DFT results

Task: estimate the r²SCAN result for N at the Σ3 STGB (boundary plane (111), tilt axis [1-10]) in bcc W (solute concentration per unit boundary area: 1.44 nm⁻²) (remark: this method missed its lab check).
Answer: min. E<sub>seg</sub>, E(most stable segregation site) − E(most stable site in bulk W) -3.28 eV